Calculated properties

HSE06 with r2SCAN's spin-orbit shift predicts that Mo0.75W0.25Te2 on GaS has a computed bandgap of GaS of 3.297 eV and a computed bandgap of Mo₀.₇₅W₀.₂₅Te₂ of 1.328 eV.

r2SCAN+rVV10 with HSE06 band edges predicts that P4/n SrBr2(100) on Cccm SrGa2Te4(110) has a hole barrier from SrBr₂ into SrGa₂Te₄ of -1.98 eV and an electron barrier from SrGa₂Te₄ into SrBr₂ of 2.68 eV.

r2SCAN+rVV10 with HSE06 band edges gives HfW₂(110) (Fd3̄m)/AlSb(110) (F4̄3m) (remark: this method failed a lab check: a barrier's change between two metals on one substrate) an Ec − EF at the interface of 0.69 eV and an EF − Ev at the interface of 0.87 eV.

dielectric-dependent PBE0 predicts that a-TiO₁.₇₁N₀.₁₉ in contact with SiGe₃ (remark: a learned potential made the glass; this method failed its lab check) has a computed forbidden gap width of the dielectric of 3.911 eV.